Calculations on a Ga atom (bonded to 4 O; 3.71 Å from the defect) at interstitial H (charge -1; as a hydroxyl; nearest metals Ga at 2.4 Å, Zn at 2.6 Å, In at 2.8 Å, Ga at 3.0 Å and Ga at 3.1 Å) in amorphous In-Ga-Zn oxide (In:Ga:Zn = 2:3:1) with r²SCAN (remark: not checked against measurements; a learned potential made the glass; metals trap two of the electrons, and in HSE06 such forms are almost never as stable as charge +1; includes a lasting rearrangement of the glass; without the cell's charged background, about 0.2 eV higher per unit of positive charge; with the core hole its sign may differ) yield a Ga 1s binding energy shift without final-state effects, relative to the Ga average in the defect-free film of 0.09 eV and an initial-state Ga 1s core-level shift (CLS) from the same atom's binding energy in the pristine structure of -0.26 eV.